Simulation summary

HfNb2CN2 in C2, monoclinic was studied in DFT-PBEsol, where its volume equals 11 Å³ per atom.

ordered CdS0.8Se0.2 in R3m, rhombohedral was studied in Stillinger-Weber (force field), where its volume equals 25 Å³ per atom.